Simulation summary

Crystal & Case & Functional & Remark & Mean energy of the Sb p level in the valence band (above the valence band edge) [eV] & Bottom of the Sb p level in the valence band (above the valence band edge) [eV] & Top of the Sb p level in the valence band (above the valence band edge) [eV] & Filling of the Sb p level in the valence band [%] & Share on Sb of the Sb p level in the valence band [%] \\
\hline
CdTe (F-43m) with Sb replacing 3.12% of the Te atoms (4.5×10²⁰ cm⁻³) & periodic array of neutral dopants, at the undoped r2SCAN+rVV10 lattice, no spin-orbit coupling & TASK on r²SCAN geometries & not checked against measurements & -0.27 & -0.41 & -0.15 & 98 & 29 \\